Simulation summary

clean Cu(111) surface, reaction Ru(PhEt)(Et-chd) → Ru(PhEt)* + Et-chd* (Ru(PhEt)(Et-chd) = (1-ethyl-1,4-cyclohexadiene)(ethylbenzene)ruthenium) at a full inhibitor layer of aniline (bound by aniline → C6H6N* + ½ H2; 5.4 per nm²), less one molecule per cell,, surface cell area 1.48 nm² / r2SCAN+rVV10 (remark: not checked against measurements; a surface atom is drawn up, over an unknown barrier; from a constrained structure, not a true saddle; the inhibitors move aside, over an unknown barrier) / transition-state energy (relative to the separated reactants) 2.74 eV / activation barrier (from the adsorbed state) 3.45 eV / shift of the transition-state energy by the inhibitor (inhibited less uninhibited surface, each at its best site) 3.01 eV
unpassivated (111)-oriented CoSi2 with a terminal Si-Co-Si trilayer, reaction Hf(NMe2)4 → C8H23HfN4* + H* (by C-H scission; Hf(NMe2)4 = tetrakis(dimethylamido)hafnium) at a full inhibitor layer of butanethiol (bound by BuSH → C4H9S* + H*; 3.6 per nm²), surface cell area 1.10 nm² / optB88-vdW//r2SCAN+rVV10 (remark: not checked against measurements; from a constrained structure, not a true saddle) / transition-state energy (relative to the separated reactants) 1.02 eV / activation barrier (from the adsorbed state) 2.14 eV / shift of the transition-state energy by the inhibitor (inhibited less uninhibited surface, each at its best site) 2.80 eV
OH-covered wurtzite CoO(0001) (5.7 bridging OH/nm²) as a model for the native oxide on Co, reaction MoCl5 → MoCl4* + Cl* at a full inhibitor layer of 3-hexyne (bound by hexyne + H* → C6H11*; 2.8 per nm²), less one molecule per cell,, at a gas pressure of 10 Pa, in a 1.40 nm² simulation cell / transition-state theory on optB88-vdW//r2SCAN+rVV10 (remark: not checked against measurements; a surface atom is drawn up, over an unknown barrier; the product can fall back, so it assumes a further step that takes 1 s; this method nearly closes the oxide's gap; with estimated vibrations) / log10 of the net rate per site in s⁻¹, ignoring competing reactions (250 °C) 3.6 / log10 of the net rate per site in s⁻¹, ignoring competing reactions (400 °C) 3.0 / log10 of the net rate per site in s⁻¹, ignoring competing reactions (550 °C) 2.6
model native oxide of Mo: a-MoO3, 4.1 OH nm⁻², reaction RuCp2 → Ru(C5H5)* + C5H5* (RuCp2 = bis(cyclopentadienyl)ruthenium), at a gas pressure of 10 Pa, in a 1.46 nm² simulation cell / transition-state theory on HSE06-D3(BJ)//r2SCAN+rVV10 (remark: r2SCAN+rVV10 missed its lab check on sticking probabilities; a higher saddle may lie on the way; a lower path may exist; a structure isn't fully relaxed; an electron probably moves on adsorption; its electronic state is in doubt; one patch of a glass that a learned potential made; the adsorbed molecule is an ion; the path was followed in a higher electronic state; the product can fall back, so it assumes a further step that takes 1 s; the saddle covers only part of the step; with estimated vibrations) / log10 of the net rate per site in s⁻¹, ignoring competing reactions (150 °C) -41.7 / log10 of the net rate per site in s⁻¹, ignoring competing reactions (250 °C) -34.2 / log10 of the net rate per site in s⁻¹, ignoring competing reactions (350 °C) -30.4 / log10 of the net rate per site in s⁻¹, ignoring competing reactions (450 °C) -28.0
clean Co(0001) surface, HfCl4 adsorbed on a full inhibitor layer of trimethoxy(propyl)silane (bound by Si(nPr)(OMe)3 → SiC6H15O3* + ½ H2; 1.4 per nm²), surface cell area 1.47 nm² / r2SCAN+rVV10 (remark: the inhibitors move aside, over an unknown barrier) / shortest distance from the molecule's Cl to the surface's Co 2.47 Å / shortest distance from the molecule's Hf to the surface's Co 2.38 Å / height of the precursor's Hf above the undisturbed layer's top heavy atom -2.5 Å / net Bader charge of the adsorbed molecule -0.60 e
clean Pt(111) surface, reaction Ru(tmm)(CO)3 → Ru(tmm)(CO)2* + CO* (Ru(tmm)(CO)3 = tricarbonyl(trimethylenemethane)ruthenium) at a full inhibitor layer of acetic acid (bound by AcOH → C2H3O2* + ½ H2; 7.2 per nm²), less one molecule per cell,, surface cell area 1.67 nm² / rev-vdW-DF2//r2SCAN+rVV10 (remark: not checked against measurements; a spectator ligand has slipped on or left its metal; a surface atom is drawn up, over an unknown barrier; includes a rearrangement of the surface; the inhibitors move aside, over an unknown barrier) / reaction energy (from the separated reactants to the adsorbed products) 2.07 eV
methylated amorphous SiO2 (a model of SiOCH), with 2.8 Si-CH3 and 1.4 OH per nm², carrying the product of O-H* + Mo(PhEt)2 → O-Mo(PhEt)(PhEt·H)*, H2 adsorbed, 1.45 nm² cell / transition-state theory on r2SCAN+rVV10 (remark: not checked against measurements; one patch of a glass that a learned potential made; the precursor's own reaction is doubtful; the slab may have a lower form) / log10 of the rate constant of molecular desorption in s⁻¹ (350 °C) 13.0 / log10 of the rate constant of molecular desorption in s⁻¹ (450 °C) 13.0
amorphous WO3 with 4.1 × 10¹⁴ OH/cm² (model of W native oxide), reaction O-H* + MoCl5 → O-MoCl4* + HCl at a full inhibitor layer of acetic acid (bound by AcOH + OH* → C2H3O2* + H2O; 3.4 per nm²), surface cell area 1.46 nm² / r2SCAN+rVV10 (remark: an unconfirmed saddle; may be too low, as electrons probably enter the slab's coarsely sampled conduction band; one patch of a glass that a learned potential made) / Bader charge of the reacting O atom at the transition state -1.02 e / Bader charge of the reacting H atom at the transition state 0.51 e / Bader charge of the reacting Mo atom at the transition state 2.22 e / Bader charge of the reacting Cl atom at the transition state -0.50 e
bare TiN(100) surface, reaction [C6H6N]* + Mo(MeCp)(CO)2(NO) → [C6H6N]Mo(MeCp)(CO)(NO)* + CO (Mo(MeCp)(CO)2(NO) = dicarbonyl(methylcyclopentadienyl)(nitrosyl)molybdenum) at a full inhibitor layer of aniline (bound by aniline → C6H6N* + ½ H2; 4.5 per nm²), less one molecule per cell,, surface cell area 1.78 nm² / r2SCAN+rVV10 (remark: not checked against measurements; from a constrained structure, not a true saddle; its electronic state is in doubt) / activation barrier (from the adsorbed state) 1.53 eV
bare Ru(0001), reaction [C5H14NSi]* + CoCp2 → C5H5* + [C5H14NSi]Co(C5H5)* (CoCp2 = bis(cyclopentadienyl)cobalt) at a full inhibitor layer of (dimethylamino)trimethylsilane (bound by SiMe3(NMe2) → SiC5H14N* + ½ H2; 1.9 per nm²), 1.57 nm² cell, gas at 10 Pa / transition-state theory on r2SCAN+rVV10 (remark: not checked against measurements; from a constrained structure, not a true saddle; its electronic state is in doubt; the final products' energy is unknown; with estimated vibrations) / log10 of the net rate per site in s⁻¹, ignoring competing reactions (150 °C) -37.5 / log10 of the net rate per site in s⁻¹, ignoring competing reactions (250 °C) -30.5 / log10 of the net rate per site in s⁻¹, ignoring competing reactions (350 °C) -25.7
F-terminated amorphous HfO2 (6.7 F nm⁻²), reaction HfCl4 → HfCl3* + Cl*, surface cell area 1.19 nm² / r2SCAN+rVV10 (remark: an unconfirmed saddle; one patch of a glass that a learned potential made; the saddle may be that of another motion; the slab has a lower form) / Bader charge of the reacting F atom at the transition state -0.79 e / Bader charge of the reacting Cl atom at the transition state -0.69 e
Mo(110) + (2×1)-O(3-fold hollow) at θ = 1/2, reaction Ru(tmm)(CO)3 → RuC6H6O2* + CO* (Ru(tmm)(CO)3 = tricarbonyl(trimethylenemethane)ruthenium) at a full inhibitor layer of butanethiol (bound by BuSH → C4H9S* + ½ H2; 5.0 per nm²), at a gas pressure of 10 Pa, in a 1.82 nm² simulation cell / transition-state theory on r2SCAN+rVV10 (remark: not checked against measurements; a structure isn't fully relaxed; from a constrained structure, not a true saddle; with estimated vibrations) / log10 of the prefactor of the reaction from the adsorbed state in s⁻¹ (250 °C) 12.5 / log10 of the rate constant of the reaction from the adsorbed state in s⁻¹ (250 °C) -23.4